DFT results

Task: estimate the r2SCAN result for La$_{2}$Pt$_{6}$SiB (I4mm).
Answer: color coordinate L* 78, CIELAB a* 6, CIELAB b* 2 and chroma C* 6

Task: estimate the r2SCAN result for CaZn4Ge3 (P4/mmm).
Answer: color coordinate L* 78, CIELAB a* 1, CIELAB b* -4 and chroma C* 4

Q: What does r2SCAN give for La$_{2}$Pd$_{4}$AgGe$_{3}$ (P$\bar{4}$m2)?
A: The color coordinate L* is 74, the CIELAB a* is 0.00, the CIELAB b* is 6 and the chroma C* is 6.

Q: What does r2SCAN give for Rh3Pb2Se2 (R-3m)?
A: The color coordinate L* is 73, the CIELAB a* is 2, the CIELAB b* is -2 and the chroma C* is 3.

Q: What does r2SCAN give for Ba2CaOsO6 (Fm-3m)?
A: The color coordinate L* is 50, the CIELAB a* is -1, the CIELAB b* is -8 and the chroma C* is 8.

Q: What does r²SCAN+rVV10 give for CaLa3As4 (Pm-3m)?
A: The color coordinate L* is 58, the CIELAB a* is 0.00, the CIELAB b* is -2 and the chroma C* is 2.

Q: What does r2SCAN give for CaAg$_{2}$ (P6/mmm)?
A: The color coordinate L* is 89, the CIELAB a* is -2, the CIELAB b* is 0.00 and the chroma C* is 2.

Task: estimate the r2SCAN result for Hf$_{4}$TlInC$_{2}$ (P$\bar{6}$m2).
Answer: color coordinate L* 77, CIELAB a* 0.00, CIELAB b* 3 and chroma C* 3

Q: What does r2SCAN give for Zr$_{3}$Ni$_{2}$Cu$_{4}$ (P$\bar{6}$2m)?
A: The color coordinate L* is 78, the CIELAB a* is -1, the CIELAB b* is -3 and the chroma C* is 3.

Q: What does r2SCAN give for V$_{5}$GaC$_{2}$ (Immm)?
A: The color coordinate L* is 78, the CIELAB a* is 1, the CIELAB b* is 1 and the chroma C* is 2.

Q: What does r2SCAN give for Sc$_{3}$Ag$_{2}$Al$_{7}$ (R$\bar{3}$m)?
A: The color coordinate L* is 81, the CIELAB a* is 0.00, the CIELAB b* is 1 and the chroma C* is 1.

Task: estimate the r2SCAN result for LuPb$_{2}$ (I4/mmm).
Answer: color coordinate L* 88, CIELAB a* -1, CIELAB b* 5 and chroma C* 5

Q: What does r2SCAN give for Mg$_{2}$AgBi (P4/mmm)?
A: The color coordinate L* is 89, the CIELAB a* is 1, the CIELAB b* is -1 and the chroma C* is 1.

Q: What does r2SCAN give for V$_{3}$Rh$_{3}$Ir$_{2}$ (Immm)?
A: The color coordinate L* is 86, the CIELAB a* is 0.00, the CIELAB b* is -1 and the chroma C* is 1.

Q: What does r²SCAN+rVV10 give for Sb$_{3}$O$_{2}$S$_{2}$ (C2/m)?
A: The color coordinate L* is 63, the CIELAB a* is 1, the CIELAB b* is -11 and the chroma C* is 11.

Task: estimate the r2SCAN result for LaNiRh$_{2}$B (P4/mmm).
Answer: color coordinate L* 79, CIELAB a* 0.00, CIELAB b* 7 and chroma C* 7

Task: estimate the r2SCAN result for ScNbC$_{2}$ (P6$_{3}$/mmc).
Answer: color coordinate L* 74, CIELAB a* -4, CIELAB b* 7 and chroma C* 7

Q: What does r2SCAN give for Ti4NbMn (C2/m)?
A: The color coordinate L* is 80, the CIELAB a* is 0.00, the CIELAB b* is -1 and the chroma C* is 1.

Task: estimate the r2SCAN result for YScPt$_{2}$Ga$_{2}$ (P$\bar{3}$m1).
Answer: color coordinate L* 69, CIELAB a* 3, CIELAB b* -1 and chroma C* 3

Q: What does r2SCAN give for La$_{3}$Au$_{2}$Al$_{7}$ (R$\bar{3}$m)?
A: The color coordinate L* is 83, the CIELAB a* is 0.00, the CIELAB b* is 1 and the chroma C* is 1.

Q: What does r²SCAN+rVV10 give for La8As3PS4 (R-3m)?
A: The color coordinate L* is 55, the CIELAB a* is -9, the CIELAB b* is -8 and the chroma C* is 12.

Task: estimate the r2SCAN result for SrCu$_{4}$Zn$_{9}$ (I4/mcm).
Answer: color coordinate L* 83, CIELAB a* 1, CIELAB b* 0.00 and chroma C* 1

Task: estimate the r2SCAN result for BaPt$_{2}$Ga$_{2}$ (Fddd).
Answer: color coordinate L* 73, CIELAB a* 3, CIELAB b* 3 and chroma C* 4

Q: What does r2SCAN give for LaPd$_{2}$Zn (Pnma)?
A: The color coordinate L* is 76, the CIELAB a* is 2, the CIELAB b* is 1 and the chroma C* is 3.

Q: What does r2SCAN give for Cr3MnAl2 (P4mm)?
A: The color coordinate L* is 77, the CIELAB a* is -2, the CIELAB b* is 1 and the chroma C* is 2.

Q: What does r2SCAN give for YPtZn2Al (Imm2)?
A: The color coordinate L* is 80, the CIELAB a* is 11, the CIELAB b* is 9 and the chroma C* is 14.

Task: estimate the r2SCAN result for Ca2Cu2Ge3 (Cmcm).
Answer: color coordinate L* 71, CIELAB a* -2, CIELAB b* -6 and chroma C* 6

Q: What does r2SCAN give for La$_{2}$Ni$_{4}$In$_{5}$ (Fmmm)?
A: The color coordinate L* is 76, the CIELAB a* is 3, the CIELAB b* is -2 and the chroma C* is 3.

Task: estimate the r2SCAN result for Mg2ZrRh2 (Cmmm).
Answer: color coordinate L* 77, CIELAB a* 2, CIELAB b* 7 and chroma C* 7

Q: What does r2SCAN give for Ba2NiAgZn6 (Fm-3m)?
A: The color coordinate L* is 81, the CIELAB a* is -2, the CIELAB b* is 0.00 and the chroma C* is 2.

Task: estimate the r2SCAN result for Mg$_{3}$In$_{12}$Bi (P4/mmm).
Answer: color coordinate L* 96, CIELAB a* 0.00, CIELAB b* 1 and chroma C* 1

Task: estimate the r2SCAN result for SrAg$_{2}$Zn (Pnma).
Answer: color coordinate L* 86, CIELAB a* 1, CIELAB b* 4 and chroma C* 4